First-principles data

Crystal; Case; Method; Remark; Effective co-ordination number of barium; Maximum Ba displacement from the ideal position [angstrom]; Mean Zr–X distance (X = bonded atom) [angstrom]; Shortest bond distance involving zirconium [angstrom]; Effective co-ordination number of zirconium; Maximum Zr displacement from the ideal position [angstrom]
perovskite BaZrO3 with 2 Y for Ba and 1 Ba vacancy in 8 formula units; lowest arrangement found, stress-free, space group Pmm2; r2SCAN+rVV10; not checked against measurements; 10.0; 0.19; 2.101; 2.032; 5.9; 0.10